Computed values

Task: estimate the vdW-DF-C09 result for a neutral vacant W site (14-fold site) in Nb3W2Mo in P4mm, no. 99 (supercell size: 24 atoms).
Answer: electronic density of states near the Fermi level (within about 0.4 eV) 0.836 states/eV per atom

Task: estimate the OFR2 result for Ta6SbAs8P3 in Cm, no. 8 (middle impurity pair).
Answer: electronic density of states near the Fermi level (within about 0.4 eV) 0.150 states/eV per atom

Q: What does PBEsol give for a neutral vacant Al site (next to 6 Al, 4 Cu and 1 Pt) in Pt2Ni2Cu2Al9 in P-3m1, no. 164 (supercell size: 45 atoms)?
A: The electronic density of states near the Fermi level (within about 0.4 eV) is 0.242 states/eV per atom.

Q: What does WC give for substitutional Lu on the Sn site in Ti3Sn in Pm-3m, no. 221 (1/8 substitution)?
A: The electronic density of states near the Fermi level (within about 0.4 eV) is 1.456 states/eV per atom.